{"compound": "otherwise pristine AlN(10-10) surface", "system": "reaction GaCl2* → GaCl* + Cl* (decomposition of an adsorbed fragment; the group's Cl moves to a surface Al atom that is three or more bonds from its site, and its Ga atom bonds to a surface N atom that is two bonds from its site) at two bonded surface atoms (Al-H and N-GaCl2), 1.23 nm² supercell", "method": "r2SCAN+rVV10", "remark": "the surface rearranged as it relaxed", "change in outward dipole moment per cell from the initial surface to the transition state [e Å]": -0.01, "Δμz (outward), adsorbed-product state minus pre-step surface [e Å]": 0.02}
{"compound": "clean AlAs(001)-c(4×4)β", "system": "reaction SiH4(g) → SiH3* + H* (dissociative adsorption) at the two atoms of one dimer (bare As and bare As), central dimer of the block, 1.28 nm² supercell", "method": "r2SCAN+rVV10", "change in outward dipole moment per cell from the initial surface to the transition state [e Å]": 0.13, "Hirshfeld atomic charge q of the Si reaction center at the transition state [e]": 0.23, "Hirshfeld atomic charge q of the H reaction center at the transition state [e]": -0.09}